DFT results

Q: What does HLE16 give for InSiO3 (space group P-31m)?
A: The mean electron mass is 0.38 m_e.

Q: What does r2SCAN-L give for CdBi2HfO6 (space group R3)?
A: The mean electron mass is 0.87 m_e.